Simulation summary

V_O defect in the vicinity of the interface between a-Al<sub>2</sub>O<sub>3</sub> and the (001) surface of SnO, 0.8 Å into the amorphous Al2O3 from interface 2, at a site bonded to 2 Al by HISS (remark: one site in one model; one charge is only metastable; the same calculation in HSE06 missed its lab check) => trap energy E<sub>T</sub> − E<sub>V</sub> for the +1/0 transition, with respect to the SnO valence band -0.24 eV